r2SCAN, by a search for non-collinear orders predicts that cubic Ir₇Fe in Fm3̄m has a M_tot (noncollinear) of 0.00 μB per formula unit.
r2SCAN+U, by a search for non-collinear orders predicts that cubic Fe₂HgO₄ in Fd3̄m has a M_tot (noncollinear) of 0.00 μB per formula unit.
r2SCAN, by a search for non-collinear orders gives hexagonal Ir₂CrTiB₂ in P6̄2m a M_tot (noncollinear) of 0.00 μB per formula unit.